First-principles data

The (100) surface of GaAl2Sb3 in Imm2 (4.4 Å film) was studied in DFT-PBEsol, where its EA equals 3.77 eV.
PdAs2 (palladium diarsenide) in C2/c, no. 15 was studied in DFT (LDA), where its Debye temperature from elastic wave velocities equals 309.8 K.
The (0 1 0) surface of AsIn5NP3 in Imm2, no. 44 (8.2 Å thick) was studied in r²SCAN+D3(BJ), where its EA equals 4.49 eV.
Experimentally, CuInS2 (chalcopyrite, I-42d) has an electron affinity of 4.04 eV. Within DFT-r2SCAN, the (1 1 0) surface of chalcopyrite copper indium disulfide (9.9 Å thick) is found to have an EA of 4.40 eV.